monoclinic C10H2Ag4O8 in P21/c, no. 14 | HSE06 | calculated smallest valence-to-conduction band separation at the same k-point 3.46 eV | calculated band gap with SOC 3.35 eV
orthorhombic S3TbYb in Cmcm, no. 63 | HSE06 (remark: 4f levels left out) | calculated smallest valence-to-conduction band separation at the same k-point 1.69 eV
monoclinic Ca2Cl6Mg in C2/m, no. 12 | HSE06 | calculated smallest valence-to-conduction band separation at the same k-point 6.53 eV | calculated band gap with SOC 6.52 eV
orthorhombic InKO6Te2 in Pnma, no. 62 | HSE06 | calculated smallest valence-to-conduction band separation at the same k-point 4.11 eV | calculated band gap with SOC 4.10 eV | calculated direct band gap with SOC 4.10 eV
monoclinic AsSe3Sr in P21/c, no. 14 | HSE06 | calculated smallest valence-to-conduction band separation at the same k-point 2.50 eV | calculated band gap with SOC 2.36 eV
trigonal AgBr6Hg2Pa in P-3m1, no. 164 | HSE06 | calculated smallest valence-to-conduction band separation at the same k-point 1.90 eV | calculated band gap with SOC 1.73 eV | calculated direct band gap with SOC 1.78 eV
antifluorite Mg2Ge in Fm-3m | GW (G0W0 from r²SCAN) | calculated smallest valence-to-conduction band separation at the same k-point 1.92 eV | Z factor at the valence band edge 0.77 | Z factor at the conduction band edge 0.78 | calculated band gap with SOC 0.69 eV | calculated direct band gap with SOC 1.86 eV; vs experimental value: smallest direct gap 1.64 eV (antifluorite, E0 transition at k = 0, tentative assignment, electroreflectance), band gap 0.54 eV (antifluorite, 298 K)
CH2CoO3 in R-3 | r²SCAN+U+rVV10 | calculated smallest valence-to-conduction band separation at the same k-point 3.39 eV